DFT results

1. low-density a-InGaZnO4 (ρ = 5.24 g/cm³), 11 O atoms (those within 4 Å of the defect) at an O vacancy (charge 0; the missing O was bonded to 1 Ga and 2 Zn; nearest metals Zn at 1.4 Å, Zn at 1.6 Å, Ga at 1.6 Å, Zn at 3.5 Å and Ga at 3.6 Å): DFT-r2SCAN (remark: not checked against measurements; a learned potential made the glass) mean initial-state ΔE_B(O 1s) relative to the same atoms with no defect 0.01 eV